DFT results

VCr₇ (space group P4/mmm); PET-OMat-S (machine-learned potential); incompressibility: 216 GPa
WNb₂S₄Se₂ (space group P3m1), +3% biaxial strain in the (0001) plane; r²SCAN+D3(BJ); unit cell dimension a: 3.421 angstrom; c: 18.96 angstrom; calculated density: 5.668 g/cm3; average nearest-neighbor distance: 2.513 angstrom; minimum first-shell distance around W: 2.555 angstrom; maximum first-shell W–neighbour separation r_max: 2.555 angstrom
AgCu₃Au₃In (space group P6̄m2), at 9 GPa; WC; near-Fermi-level density of states (DOS, window half-width ≈ 0.2 eV): 0.231 states/eV per atom
TiVGe₂ (space group Pmm2); r2SCAN; maximum first-shell V–neighbour separation r_max: 2.932 angstrom
Ni2Ge3Si (space group Aem2), at 3 GPa; PBEsol; near-Fermi-level density of states (DOS, window half-width ≈ 0.4 eV): 0.348 states/eV per atom
Li₃TeS₃F (space group R3m); PBEsol; formation energy per atom: -1.20 eV/atom
KAsN₂ (space group Fd3̄m); r2SCAN; 50th-percentile optical transition energy: 7.856 eV
MnTiF₆ (space group Fm3̄m), -1.5% biaxial strain in the (111) plane; PBEsol (remark: doubtful: the differences between the cells may be largely numerical noise or rounding); orbital magnetic moment of the most magnetic element: -0.001 μB